Calculated properties

Task: estimate the vdW-DF3-opt2 result for GaB2N2P (space group P3m1, trigonal).
Answer: volume 10.6 Å^3/atom

Task: estimate the PBEsol result for Au2CdSiS3Te (space group Cm, monoclinic) (remark: doubtful: it relaxed to a cell whose proportions differ from the given one's by over 8%).
Answer: formation enthalpy -0.25 eV atom⁻¹